DFT results

- (101) surface of α-cristobalite SiO2 with 4.9 Q³ silanols/nm², band of the Si-O stretch of OH bonded to Si (2 modes per cell) at the reacting site before the step Hf-O-H* + GaMe3 → Hf-O-GaMe2* + CH4 (earlier: HfCl4 binds at O-H and loses Cl as HCl, then H2O replaces the grafted group's Cl with OH, releasing HCl (three times)), 1.6 nm² surface cell: r²SCAN+rVV10 (remark: such values missed their lab check in r2SCAN+rVV10) harmonic wavenumber of the band's lowest mode 934 cm-1, harmonic wavenumber of the band's highest mode 960 cm-1